Calculated properties

Task: estimate the DFT (r2SCAN) result for V_O near the SiO₂/Si(001) interface, model 2 (1.4 Å into the amorphous SiO2 from interface 1, at a site bonded to 2 Si) (remark: one site in one model; shallow levels aren't counted).
Answer: charge state of lowest formation energy over the whole Si band gap 0.00 e